First-principles data

At the PBEsol ΔSCF on r²SCAN+rVV10 geometries level, a surface O atom (bonded to H and Zn; accepting an H bond from O; 0.6 Å above the adsorbate-free surface's top heavy atom) beside intact adsorbed SiMe3(NMe2) on hydroxylated wurtzite ZnO(0001) surface with 5.6 OH per nm² in bridge sites (0.92 nm⁻² coverage) (remark: its lab check passed, but had no case like this; the slab has an unscreened polarization field; the slab's own field lowers the top's lines by roughly 0.2 eV against the substrate's; a bond of the surface opens) shows an O 1s binding energy (referenced to the vacuum level of the adsorbate-free surface, calibrated to one measured line) of 533.74 eV and an O 1s BE shift from the substrate signal of 0.22 eV.

At the r²SCAN ΔSCF on r²SCAN+rVV10 geometries level, a surface O atom (bonded to 2 Al, and to Al of the adsorbate; level with the adsorbate-free surface's top heavy atom) beside the adsorbed product of the step O-AlMeCl* + O3 → O-AlCl(OOOMe)* (earlier: AlMe2Cl monomer binds at O-H and loses Me as CH4) on hydroxylated α-Al2O3(0001), with 15.3 bridging OH per nm² (coverage 0.73 per nm²) (remark: its lab check passed, but had no case like this; the product may have lower forms) shows an O 1s binding energy (referenced to the vacuum level of the adsorbate-free surface, calibrated to one measured line) of 534.10 eV, an O 1s BE shift from the substrate signal of -0.14 eV, an O 1s core-level shift excluding final-state screening, relative to the same line of the substrate of -0.55 eV and a relaxation contribution to the O 1s chemical shift with respect to the substrate peak of 0.41 eV.

At the r²SCAN ΔSCF on r²SCAN+rVV10 geometries level, a surface O atom (bonded to 3 Ir, and to Ga of the adsorbate; 0.1 Å above the adsorbate-free surface's top heavy atom) beside intact adsorbed GaCl3 on (2×2) phase of fcc-site O on Ir(111) at 1/4 ML coverage (0.98 nm⁻² coverage) (remark: its lab check passed, but had no case like this; at best metastable, as a reacted form is lower) shows a BE(O 1s) relative to the Fermi edge with single-line experimental calibration of 530.57 eV.

According to HSE06 ΔSCF on r²SCAN+rVV10 geometries, a surface O atom (bonded to 2 Ti, and to Si of the adsorbate; 1.1 Å below the adsorbate-free surface's top heavy atom) beside intact adsorbed trisilylamine on hydroxylated anatase TiO2(001) at a terminal OH coverage of 4.7 nm⁻² (0.78 nm⁻² coverage) (remark: its lab check passed, but had no case like this; the real surface's full reconstruction is left out) has an O 1s binding energy (referenced to the vacuum level of the adsorbate-free surface, calibrated to one measured line) of 536.60 eV and an O 1s BE shift from the substrate signal of 0.84 eV.